Relaxed structures from a DFT study of an N vacancy near the interface of SiO2 on GaN(1-100)

They can include metastable forms and reference structures, such as a clean host or a free molecule. Learned potentials proposed many of the starting structures, and made any amorphous part.

A periodic cell (Ga80H4N79O70Si35, charge -1), relaxed in r2SCAN:
268
Lattice="12.7344 0 0 0 10.3688 0 -0.7418 0.9081 25.2844" pbc="T T T"
N 10.901 4.737 0.387
Ga 7.767 2.559 0.635
Ga 10.946 2.78 0.606
N 4.579 4.889 0.628
Ga 7.754 8.046 0.632
Ga 10.931 7.962 0.619
Ga 1.391 8.079 0.603
N 10.857 9.93 0.61
N 1.485 10.071 0.575
Ga 1.394 2.834 0.685
N 7.704 4.522 0.661
N 1.402 4.783 0.653
Ga 4.512 2.971 0.802
Ga 4.56 8.079 0.784
N 4.639 10.065 0.791
N 7.715 10.021 0.898
Ga 12.532 0.262 1.498
Ga 9.332 5.355 1.526
Ga 12.484 5.457 1.469
N 12.529 2.211 1.579
Ga 6.2 5.434 1.641
Ga 2.957 5.523 1.604
N 9.333 7.321 1.576
N 6.185 7.39 1.642
N 12.546 7.411 1.56
N 2.931 7.461 1.646
Ga 9.383 0.225 1.736
Ga 2.988 0.3 1.695
N 9.394 2.167 1.654
N 2.984 2.255 1.682
Ga 6.154 0.203 1.849
O 6.108 2.203 1.818
N 12.508 4.801 3.332
Ga 12.514 2.841 3.424
N 2.971 4.827 3.421
N 9.349 4.78 3.388
Ga 9.352 7.966 3.439
Ga 12.529 8.02 3.415
N 12.533 9.983 3.357
Ga 9.363 2.833 3.467
Ga 2.96 2.877 3.514
N 6.158 4.795 3.461
Ga 2.946 8.038 3.498
Ga 6.168 7.989 3.511
N 9.361 9.926 3.514
N 2.972 9.994 3.486
Ga 6.166 2.873 3.631
N 6.151 9.954 3.609
Ga 1.348 5.441 4.341
Ga 10.946 5.423 4.335
Ga 10.97 0.23 4.379
Ga 1.353 0.256 4.371
N 1.36 2.212 4.374
N 4.551 2.206 4.422
N 7.778 2.181 4.405
N 10.947 2.187 4.378
Ga 4.547 5.448 4.394
Ga 7.78 5.423 4.381
N 1.358 7.391 4.394
N 4.549 7.391 4.403
N 7.768 7.366 4.4
N 10.954 7.372 4.365
Ga 7.786 0.222 4.453
Ga 4.535 0.25 4.463
Ga 1.361 2.839 6.219
Ga 10.934 2.83 6.218
N 1.364 4.793 6.185
N 4.561 4.793 6.224
N 7.762 4.78 6.215
N 10.935 4.785 6.184
Ga 1.37 8.018 6.244
Ga 10.954 8.007 6.221
N 1.369 9.973 6.205
N 10.952 9.961 6.213
Ga 4.556 2.842 6.266
Ga 7.772 2.829 6.256
Ga 4.549 8.015 6.261
Ga 7.76 8.005 6.251
N 4.547 9.966 6.268
N 7.761 9.958 6.267
N 2.955 2.191 7.133
N 6.167 2.191 7.149
N 12.513 2.189 7.142
Ga 2.951 5.431 7.133
Ga 6.166 5.424 7.144
Ga 9.357 5.417 7.145
Ga 12.515 5.425 7.14
N 9.366 7.369 7.147
N 9.355 2.187 7.168
N -0.202 7.376 7.191
N 2.955 7.383 7.191
N 6.151 7.374 7.159
Ga -0.207 10.603 7.153
Ga 2.946 10.605 7.161
Ga 6.153 10.603 7.16
Ga 9.366 10.6 7.155
Ga -0.23 2.83 8.971
Ga 2.96 2.832 8.959
Ga 6.166 2.835 8.984
Ga 9.34 2.828 9.011
N -0.225 4.786 8.984
N 2.953 4.788 8.967
N 6.169 4.787 8.986
N 9.35 4.778 8.99
Ga -0.182 8.01 9.047
Ga 6.141 8.009 9.001
Ga 9.369 8.01 8.981
N -0.208 9.959 8.987
N 2.954 9.963 8.99
N 6.144 9.96 8.982
N 9.351 9.965 8.988
Ga 2.953 8.017 9.053
N 1.366 2.169 9.85
N 4.565 2.177 9.859
N 10.929 2.192 9.936
Ga 1.365 5.449 9.899
Ga 4.556 5.436 9.869
Ga 7.766 5.4 9.929
Ga 10.927 5.407 9.942
N 7.763 7.352 9.861
N 10.95 7.36 9.948
Ga 1.375 10.573 9.931
Ga 4.548 10.586 9.904
Ga 7.736 10.618 9.872
Ga 10.943 10.602 9.905
N 7.739 2.205 9.95
N 4.549 7.384 9.981
N 1.397 7.392 10.077
Ga 1.37 2.863 11.624
Ga 7.769 8.027 11.643
Ga 4.548 2.84 11.653
N 1.353 4.824 11.714
N 4.559 4.797 11.678
N 10.944 9.946 11.727
N 4.529 9.954 11.73
N 7.717 9.973 11.677
Ga 7.709 2.829 11.808
Ga 10.935 2.842 11.768
N 7.783 4.772 11.799
N 10.902 4.79 11.802
Ga 4.568 8.017 11.844
Ga 10.953 7.997 11.765
N 1.381 9.926 11.762
Ga 1.408 8.003 12.006
N 2.944 2.222 12.516
N -0.169 2.138 12.611
N 9.333 2.143 12.644
Ga 2.976 5.41 12.643
Ga 6.142 5.373 12.649
N 6.247 7.33 12.622
Ga 9.321 10.579 12.591
N 6.084 2.136 12.727
Ga -0.219 5.361 12.745
N 9.318 7.416 12.658
Ga -0.207 10.535 12.692
Ga 6.129 10.54 12.666
Ga 2.956 10.608 12.715
Ga 9.34 5.434 12.802
N -0.25 7.314 12.914
N 3.104 7.36 13.128
H 9.363 2.423 13.627
Si 0.029 2.755 14.235
Si 2.883 2.86 14.153
O 2.872 4.447 14.151
O 5.984 4.41 14.191
O 6.091 9.538 14.202
O 9.167 9.774 14.197
H 2.886 10.288 14.196
Si 5.744 2.837 14.322
O -0.202 4.336 14.259
Si 6.373 7.965 14.263
Si 9.218 8.178 14.259
O -0.23 9.608 14.281
Si 12.146 8.066 14.511
O 9.47 5.012 14.586
O 1.499 2.298 14.785
O 4.26 2.357 14.825
Si 3.632 7.463 14.886
O 7.831 7.601 14.905
O 5.216 7.086 14.978
O 10.602 7.749 14.957
O 11.642 1.918 15.052
O 6.653 2.152 15.439
O 3.653 8.899 15.696
O 0.163 7.365 15.758
O 2.86 6.424 15.858
Si 9.369 4.701 16.154
O 7.909 4.129 16.522
Si 11.367 2.279 16.595
O 10.397 3.54 16.625
Si 7.257 2.704 16.819
O 8.22 1.472 17.152
O 9.613 5.879 17.235
O 0.042 2.667 17.272
Si 3.888 9.142 17.291
O 10.76 1.021 17.409
Si 0.098 7.566 17.372
Si 2.787 6.395 17.481
O 0.404 9.144 17.582
O 2.8 10.279 17.696
O 1.243 6.563 17.94
O 3.628 7.69 17.985
O 5.291 9.604 17.987
O 6.284 2.972 18.072
Si 9.345 1.078 18.194
O 3.42 5.076 18.17
O 11.485 7.279 18.201
Si 1.436 9.954 18.507
Si 10.113 6.533 18.614
Si 0.434 2.465 18.821
O 9.011 10.029 18.815
O 0.8 0.924 19.109
O 1.661 3.411 19.124
O 8.934 7.506 19.132
O 9.402 2.248 19.317
O 4.171 2.817 19.448
Si 3.102 4.014 19.358
Si 5.755 2.543 19.524
Si 5.627 9.834 19.581
O 1.828 8.945 19.687
O 6.069 0.998 19.806
O 11.951 2.93 19.758
Si 8.54 8.89 19.838
O 10.412 5.585 19.92
O 6.923 8.954 20.045
Si 10.588 2.392 20.415
O 4.298 9.592 20.501
O 6.436 3.35 20.764
O 3.081 4.701 20.813
Si 2.924 8.778 20.845
O 10.88 0.901 20.93
O 3.392 7.255 20.961
O 8.154 5.309 21.195
O 9.405 9.083 21.213
Si 9.765 5.074 21.324
O 5.474 5.718 21.321
O 10.087 3.489 21.483
Si 6.71 4.702 21.591
Si 3.869 5.867 21.565
O 12.039 9.014 21.797
Si 10.681 9.918 21.791
O 2.06 9.188 22.141
O 10.362 5.779 22.685
Si 0.578 9.322 22.793
O 3.429 5.788 23.131
O 0.314 10.91 23.121
O 6.769 4.513 23.232
O 10.418 10.467 23.281
O 2.661 1.016 23.805
O 8.198 1.101 23.849
O 5.495 0.95 23.878
O 8.26 6.573 23.899
O 5.64 6.746 24.046
Si 9.876 6.481 24.081
O 0.559 8.454 24.147
Si 6.911 5.798 24.241
Si 9.783 1.157 24.285
Si 1.108 1.344 24.253
O 10.248 2.688 24.346
O 10.404 7.961 24.317
O 0.81 2.909 24.353
Si 4.048 6.637 24.353
H 7.041 8.793 24.397
Si 4.049 1.408 24.499
O 3.547 8.142 24.473
O 4.154 3.008 24.581
Si 6.856 1.451 24.663
H 0.692 6.03 24.972

A periodic cell (Ga80H4N79O70Si35, charge -2, net moment 1 μB), relaxed in r2SCAN:
268
Lattice="12.7344 0 0 0 10.3688 0 -0.7418 0.9081 25.2844" pbc="T T T"
N 10.894 4.752 0.366
Ga 7.764 2.573 0.625
Ga 10.94 2.796 0.596
N 1.399 4.797 0.645
N 4.58 4.91 0.638
Ga 10.925 7.975 0.609
Ga 1.386 8.092 0.605
Ga 7.745 8.061 0.62
N 10.851 9.945 0.602
N 1.484 10.085 0.564
Ga 1.39 2.848 0.674
N 7.699 4.537 0.651
Ga 4.513 2.989 0.804
Ga 4.556 8.099 0.787
N 4.638 10.084 0.782
N 7.71 10.036 0.885
Ga 12.528 0.277 1.49
Ga 9.326 5.37 1.517
Ga 12.477 5.469 1.46
N 12.537 7.424 1.55
N 9.389 2.181 1.645
N 12.523 2.226 1.567
Ga 2.951 5.537 1.605
Ga 6.2 5.45 1.646
N 9.322 7.336 1.558
N 6.182 7.407 1.637
N 2.927 7.476 1.641
Ga 9.375 0.239 1.728
Ga 2.985 0.316 1.689
N 2.979 2.27 1.672
Ga 6.152 0.22 1.843
O 6.11 2.219 1.81
N 12.499 4.813 3.323
N 12.524 9.995 3.347
Ga 12.506 2.854 3.415
N 2.964 4.839 3.418
N 9.335 4.792 3.377
Ga 9.333 7.979 3.422
Ga 12.518 8.032 3.405
Ga 9.351 2.846 3.459
Ga 2.953 2.889 3.508
N 6.151 4.807 3.461
Ga 6.16 8.003 3.507
Ga 2.941 8.051 3.493
N 9.346 9.938 3.502
N 2.967 10.007 3.477
Ga 6.158 2.885 3.628
N 6.143 9.966 3.6
Ga 10.932 5.434 4.323
Ga 1.339 5.453 4.335
N 10.933 7.383 4.335
Ga 10.957 0.244 4.364
Ga 1.346 0.268 4.362
N 1.352 2.224 4.363
N 4.544 2.217 4.416
N 7.769 2.193 4.402
N 10.936 2.2 4.365
Ga 7.77 5.435 4.382
Ga 4.54 5.459 4.394
N 1.35 7.403 4.376
N 4.544 7.402 4.395
N 7.758 7.378 4.396
Ga 7.774 0.235 4.451
Ga 4.53 0.262 4.459
Ga 10.917 2.842 6.207
Ga 1.354 2.851 6.211
N 1.354 4.804 6.176
N 4.553 4.801 6.22
N 7.745 4.791 6.213
N 10.913 4.794 6.169
Ga 1.361 8.026 6.229
Ga 10.919 8.019 6.186
N 1.361 9.983 6.192
N 10.929 9.974 6.192
Ga 7.755 2.839 6.257
Ga 4.547 2.851 6.263
Ga 4.545 8.024 6.256
Ga 7.739 8.015 6.252
N 4.541 9.976 6.26
N 7.743 9.968 6.262
N 2.945 2.198 7.123
N 12.499 2.201 7.118
Ga 2.943 5.443 7.13
Ga 9.34 5.428 7.142
Ga 12.496 5.434 7.121
N 9.345 7.38 7.138
N 12.494 7.383 7.113
Ga 9.348 10.611 7.148
Ga 12.51 10.618 7.123
N 6.154 2.199 7.152
N 9.34 2.197 7.162
Ga 6.151 5.433 7.155
N 2.953 7.392 7.165
N 6.138 7.384 7.168
Ga 2.94 10.611 7.157
Ga 6.139 10.609 7.169
N -0.232 9.976 8.942
Ga -0.246 2.84 8.952
Ga 2.955 2.838 8.955
Ga 6.146 2.839 8.994
Ga 9.32 2.837 9.009
N -0.25 4.786 8.957
N 2.949 4.79 8.954
N 6.152 4.791 8.99
N 9.327 4.787 8.984
Ga -0.236 8.024 8.955
Ga 2.947 8.014 9.042
Ga 6.117 8.01 9.029
Ga 9.339 8.017 8.979
N 2.951 9.966 8.978
N 6.131 9.963 8.988
N 9.33 9.974 8.976
N 1.351 2.184 9.823
N 4.55 2.17 9.865
N 10.914 2.2 9.915
Ga 4.536 5.442 9.894
Ga 7.746 5.405 9.94
Ga 10.913 5.416 9.926
Ga 1.349 5.454 9.872
N 1.316 7.384 9.872
N 7.747 7.359 9.879
N 10.929 7.368 9.909
Ga 1.357 10.59 9.893
Ga 4.534 10.572 9.93
Ga 7.722 10.62 9.881
Ga 10.934 10.611 9.881
N 7.724 2.21 9.953
N 4.537 7.388 10.008
Ga 1.367 2.868 11.608
Ga 4.527 2.841 11.664
Ga 10.928 2.852 11.748
N 1.361 4.827 11.688
N 4.549 4.788 11.691
Ga 7.772 8.025 11.675
Ga 10.977 8 11.732
N 1.355 9.948 11.697
N 7.72 9.975 11.684
N 10.945 9.95 11.69
Ga 7.692 2.837 11.817
N 7.769 4.778 11.807
N 10.895 4.797 11.782
Ga 1.455 7.977 11.813
N 4.532 9.938 11.755
Ga 4.514 7.987 11.952
N 2.923 2.191 12.507
N -0.186 2.14 12.587
N 9.328 2.15 12.627
N 9.359 7.424 12.648
Ga 9.335 10.586 12.567
N 6.073 2.134 12.738
Ga -0.204 5.372 12.711
Ga 6.123 5.391 12.672
Ga 2.974 5.478 12.698
N 6.294 7.335 12.7
Ga -0.202 10.529 12.655
Ga 6.126 10.53 12.684
Ga 2.925 10.563 12.706
Ga 9.339 5.444 12.795
N -0.236 7.318 12.846
N 3.449 7.211 13.409
H 9.37 2.424 13.61
Si 2.84 2.837 14.137
O 2.773 4.414 14.139
Si 0.004 2.753 14.209
O -0.234 4.334 14.228
O 5.942 4.411 14.207
Si 9.336 8.197 14.247
O -0.181 9.609 14.248
O 6.187 9.556 14.235
O 9.304 9.795 14.183
H 2.859 10.216 14.187
Si 5.709 2.836 14.327
Si 6.499 7.985 14.338
Si 12.243 8.052 14.453
O 9.399 4.979 14.578
O 1.458 2.26 14.771
O 4.223 2.353 14.818
O 7.979 7.651 14.94
O 10.708 7.728 14.942
O 11.611 1.929 15.038
Si 3.894 7.337 15.066
O 5.504 7.125 15.265
O 6.604 2.154 15.462
O 0.291 7.343 15.693
O 3.741 8.815 15.807
O 3.15 6.269 16.036
Si 9.314 4.691 16.149
Si 11.343 2.292 16.578
O 10.35 3.534 16.619
O 7.862 4.124 16.572
Si 7.219 2.687 16.84
O 8.216 1.472 17.144
O 9.578 5.879 17.216
O 0.009 2.706 17.266
Si 0.183 7.508 17.311
O 10.756 1.026 17.402
Si 3.939 9.115 17.379
Si 2.902 6.359 17.622
O 0.458 9.087 17.564
O 2.843 10.261 17.749
O 1.317 6.52 17.927
O 6.253 2.887 18.115
O 11.553 7.185 18.112
O 3.664 7.696 18.143
O 5.338 9.602 18.066
Si 9.344 1.097 18.189
O 3.507 5.077 18.4
Si 1.449 9.93 18.502
Si 10.15 6.527 18.567
Si 0.427 2.454 18.799
O 8.993 10.073 18.854
O 0.763 0.901 19.049
O 1.687 3.361 19.105
O 9.021 7.552 19.097
O 9.417 2.28 19.3
Si 3.109 3.939 19.476
Si 5.76 2.483 19.587
O 4.171 2.735 19.556
O 1.813 8.962 19.726
Si 5.66 9.783 19.661
O 11.974 2.93 19.774
Si 8.578 8.893 19.849
O 6.082 0.949 19.926
O 10.409 5.587 19.893
O 6.966 8.903 20.095
Si 10.593 2.41 20.408
O 4.33 9.48 20.565
O 6.461 3.335 20.784
O 10.87 0.917 20.93
O 3.287 7.157 20.95
Si 2.916 8.715 20.861
O 3.033 4.569 20.958
O 8.133 5.332 21.17
O 9.436 9.078 21.225
Si 9.749 5.095 21.298
O 5.422 5.677 21.325
O 10.079 3.511 21.469
Si 6.699 4.706 21.588
Si 3.816 5.806 21.604
O 12.056 9.027 21.791
Si 10.7 9.932 21.795
O 2.079 9.146 22.169
O 10.342 5.806 22.657
Si 0.592 9.318 22.797
O 0.335 10.911 23.106
O 6.778 4.528 23.227
O 3.401 5.792 23.175
O 10.437 10.486 23.282
O 2.666 1.038 23.793
O 8.197 1.104 23.836
O 5.494 0.971 23.864
O 8.25 6.598 23.885
O 5.631 6.753 24.028
Si 9.866 6.5 24.063
Si 1.111 1.355 24.244
Si 6.907 5.816 24.235
O 0.546 8.456 24.153
Si 9.781 1.17 24.279
O 10.238 2.703 24.334
O 0.801 2.918 24.339
O 10.395 7.979 24.3
Si 4.045 6.657 24.369
H 7.015 8.81 24.384
Si 4.051 1.429 24.493
O 3.553 8.165 24.473
O 4.155 3.03 24.576
Si 6.857 1.466 24.651
H 0.693 6.05 24.965

A periodic cell (Ga80H4N79O70Si35, charge +3), relaxed in HSE06:
268
Lattice="12.7344 0 0 0 10.3688 0 -0.7418 0.9081 25.2844" pbc="T T T"
N 10.9 4.758 0.421
Ga 10.976 2.807 0.569
N 4.577 4.877 0.624
Ga 10.983 8.004 0.593
Ga 1.389 8.098 0.592
N 10.847 9.96 0.593
N 1.479 10.098 0.59
Ga 1.378 2.853 0.69
Ga 4.463 2.97 0.657
N 7.695 4.617 0.723
N 1.396 4.796 0.666
Ga 4.505 8.077 0.788
N 4.633 10.037 0.79
N 7.681 9.967 0.865
Ga 7.743 8.009 0.98
Ga 7.767 2.799 1.057
Ga 12.536 0.281 1.504
Ga 12.497 5.481 1.486
N 9.384 2.15 1.621
N 12.515 2.229 1.586
N 3.015 2.265 1.639
Ga 9.389 5.379 1.553
Ga 2.943 5.526 1.608
N 9.371 7.335 1.584
N 12.547 7.433 1.573
Ga 9.377 0.21 1.692
Ga 2.98 0.307 1.687
Ga 6.134 5.429 1.678
N 6.129 7.373 1.675
N 2.914 7.461 1.662
Ga 6.134 0.197 1.82
O 6.186 2.185 1.821
N 12.511 4.818 3.338
Ga 12.525 2.859 3.432
N 2.974 4.834 3.417
N 9.355 4.785 3.391
Ga 12.54 8.036 3.427
N 12.531 9.998 3.354
Ga 9.389 2.841 3.523
Ga 2.97 2.886 3.495
N 6.154 4.792 3.477
Ga 9.378 7.996 3.508
Ga 2.935 8.05 3.51
N 2.975 10.008 3.474
N 9.351 9.95 3.48
Ga 6.14 8.014 3.582
N 6.154 9.975 3.583
Ga 6.152 2.881 3.699
Ga 10.976 0.235 4.383
Ga 1.357 0.267 4.378
N 1.374 2.224 4.352
N 4.544 2.208 4.413
N 7.785 2.194 4.397
N 10.96 2.193 4.373
Ga 7.782 5.431 4.4
Ga 10.962 5.432 4.362
Ga 1.353 5.451 4.357
Ga 4.532 5.453 4.42
N 1.358 7.4 4.397
N 4.535 7.397 4.412
N 7.767 7.377 4.389
N 10.965 7.382 4.371
Ga 7.785 0.233 4.46
Ga 4.528 0.253 4.47
Ga 1.369 2.843 6.224
Ga 10.943 2.834 6.242
N 1.367 4.797 6.177
N 4.562 4.794 6.222
N 7.765 4.786 6.208
N 10.938 4.788 6.182
N 1.371 9.98 6.192
N 10.951 9.967 6.197
Ga 4.551 2.845 6.288
Ga 7.777 2.836 6.287
Ga 1.371 8.025 6.261
Ga 4.542 8.021 6.292
Ga 7.763 8.011 6.28
Ga 10.962 8.014 6.252
N 4.549 9.971 6.255
N 7.763 9.963 6.251
N 2.955 2.193 7.126
N 6.167 2.194 7.134
N 12.522 2.191 7.127
N 6.152 7.375 7.148
N 9.368 7.371 7.139
N 9.36 2.189 7.158
Ga 2.95 5.432 7.151
Ga 6.167 5.425 7.162
Ga 9.362 5.42 7.165
Ga 12.521 5.426 7.157
N -0.198 7.378 7.187
N 2.952 7.384 7.187
Ga -0.203 10.604 7.162
Ga 2.946 10.607 7.173
Ga 6.153 10.604 7.17
Ga 9.369 10.601 7.165
Ga -0.223 2.827 8.982
Ga 2.962 2.827 8.979
Ga 6.167 2.832 9
Ga 9.344 2.825 9.03
N -0.221 4.783 8.973
N 2.956 4.784 8.958
N 6.173 4.783 8.976
N 9.353 4.774 8.982
Ga 6.144 8.006 9.019
Ga 9.373 8.006 9
N -0.205 9.956 8.972
N 2.956 9.961 8.978
N 6.147 9.956 8.967
N 9.354 9.962 8.973
Ga -0.178 8.008 9.068
Ga 2.954 8.016 9.072
N 1.368 2.165 9.843
N 7.766 7.346 9.848
N 4.569 2.173 9.853
N 7.741 2.199 9.937
N 10.935 2.187 9.922
Ga 1.369 5.443 9.911
Ga 4.559 5.427 9.881
Ga 7.77 5.393 9.946
N 10.954 7.355 9.94
Ga 1.378 10.569 9.941
Ga 4.552 10.581 9.913
Ga 7.739 10.611 9.879
Ga 10.948 10.596 9.913
Ga 10.931 5.401 9.956
N 4.552 7.378 9.966
N 1.399 7.388 10.066
Ga 1.371 2.853 11.637
Ga 7.772 8.017 11.65
Ga 4.556 2.826 11.674
N 1.359 4.815 11.704
N 4.563 4.783 11.669
N 1.382 9.915 11.75
N 4.533 9.941 11.716
N 10.948 9.935 11.714
N 7.72 9.962 11.662
Ga 7.71 2.817 11.824
Ga 10.941 2.833 11.777
N 7.787 4.759 11.79
N 10.907 4.78 11.79
Ga 10.959 7.987 11.78
Ga 4.575 8.009 11.852
Ga 1.411 7.998 12.031
N 2.946 2.206 12.502
N -0.17 2.128 12.602
N 9.338 2.128 12.627
N 6.248 7.313 12.599
N 9.32 7.402 12.64
Ga 9.325 10.563 12.59
N 6.094 2.12 12.728
Ga -0.214 5.353 12.749
Ga 2.982 5.391 12.65
Ga 6.145 5.358 12.657
Ga -0.204 10.528 12.694
Ga 6.134 10.527 12.669
Ga 2.96 10.598 12.715
Ga 9.345 5.424 12.814
N -0.244 7.306 12.903
N 3.097 7.35 13.091
H 9.372 2.399 13.61
O 2.875 4.422 14.14
Si 0.033 2.743 14.238
Si 2.884 2.839 14.151
O -0.184 4.321 14.239
O 5.984 4.384 14.175
O 6.088 9.511 14.178
O 9.151 9.753 14.178
H 2.889 10.245 14.191
Si 5.743 2.818 14.342
Si 6.369 7.944 14.251
Si 9.212 8.162 14.252
O -0.228 9.593 14.259
Si 12.144 8.059 14.517
O 9.491 5.009 14.581
O 1.5 2.271 14.763
O 4.257 2.324 14.801
O 5.202 7.055 14.928
Si 3.628 7.46 14.88
O 7.825 7.575 14.877
O 10.599 7.737 14.93
O 11.647 1.921 15.056
O 6.615 2.148 15.488
O 3.675 8.887 15.686
O 2.841 6.422 15.826
O 0.149 7.37 15.766
Si 9.378 4.696 16.153
O 7.916 4.121 16.483
Si 11.382 2.287 16.603
O 10.418 3.551 16.623
Si 7.264 2.716 16.845
O 8.227 1.482 17.161
O 9.593 5.869 17.245
O 0.06 2.663 17.279
Si 3.882 9.122 17.29
O 10.768 1.031 17.409
Si 0.087 7.546 17.385
Si 2.775 6.378 17.453
O 0.387 9.116 17.623
O 2.783 10.244 17.686
O 1.238 6.541 17.924
O 3.622 7.663 17.966
O 5.271 9.594 18.004
O 6.355 3.018 18.141
O 3.41 5.057 18.132
Si 9.357 1.079 18.19
O 11.48 7.244 18.215
Si 1.433 9.932 18.517
Si 10.098 6.526 18.616
Si 0.457 2.451 18.824
O 9.026 10.027 18.809
O 0.811 0.909 19.117
O 8.924 7.501 19.143
O 1.684 3.387 19.162
O 9.421 2.23 19.336
Si 3.112 4.025 19.342
O 4.203 2.856 19.475
Si 5.776 2.556 19.557
Si 5.622 9.846 19.581
O 1.847 8.936 19.712
O 6.067 1.007 19.821
O 11.976 2.925 19.764
Si 8.53 8.895 19.815
O 10.379 5.591 19.946
O 6.921 8.972 20.055
Si 10.614 2.397 20.408
O 4.309 9.618 20.533
O 3.101 4.761 20.785
O 6.426 3.322 20.859
Si 2.935 8.817 20.871
O 10.904 0.922 20.978
O 3.427 7.314 21.113
O 9.383 9.097 21.209
Si 9.767 5.055 21.336
O 8.155 5.286 21.305
O 5.508 5.722 21.413
O 10.115 3.484 21.498
Si 3.896 5.88 21.571
Si 6.714 4.674 21.655
O 12.011 9.027 21.848
Si 10.654 9.927 21.772
O 2.055 9.265 22.159
O 10.33 5.758 22.738
Si 0.57 9.346 22.791
O 3.513 5.734 23.172
O 0.283 10.925 23.171
O 6.773 4.533 23.349
O 10.301 10.46 23.276
O 2.657 1.145 23.838
O 5.415 11.02 23.806
O 8.128 1.264 23.924
O 8.253 6.683 24.02
Si 9.879 6.505 24.088
O 5.681 6.867 24.161
O 0.572 8.477 24.158
H 7.132 9.257 24.244
Si 9.765 1.202 24.258
Si 1.085 1.385 24.256
O 10.248 2.716 24.337
Si 6.917 5.854 24.266
Si 4.068 6.658 24.348
O 10.439 7.965 24.342
O 0.784 2.946 24.369
Si 6.884 10.769 24.404
Si 4.091 1.337 24.488
O 3.526 8.14 24.492
O 4.484 2.891 24.659
H 0.683 6.038 24.983
